Task: estimate the DFT-PBE result for orthorhombic tungsten diphosphide.
Answer: density 9.13 g/cm³, energy above competing phases -54 meV/atom, cohesive energy 5.52 eV/atom and states at Fermi level 0.19 per eV per atom
Experiment gives it a density of 9.17 g/cm³ (MoP2 type).

Q: What does DFT-r2SCAN give for MgPdAu₄Zn₄ [R3̄m]?
A: The formation energy is -0.37 eV per atom.

Task: estimate the the study of a defect (r2SCAN, against HSE06's band edges) result for Tl_Pb in α-lead orthovanadate [C2].
Answer: defect's formation energy in mid-gap, under the growth that favours it 0.24 eV

Q: What does DFT-r2SCAN give for the (101̄2) facet of BaCuSb [P6₃/mmc]?
A: The surface energy is 0.63 J/m².

Q: What does r2SCAN+rVV10 give for zirconium nitride fluoride [R3̄m]?
A: The formation energy is -2.76 eV per atom.

Q: What does DFT-r2SCAN give for CuScSe2 [C2/m]?
A: The formation energy is -1.29 eV per atom.

Task: estimate the DFT-r2SCAN result for Al3BO6 [Cm].
Answer: density 2.97 g/cm³, energy above competing phases 21 meV/atom and cohesive energy 6.52 eV/atom

Q: What does PBE segregation energy in McLean's isotherm give for Ag_(1−x)Cu_x (x = 0.14%) with 40 nm crystallites and Σ5(310) grain boundaries?
A: The solute left in the grains is 0.098 at%.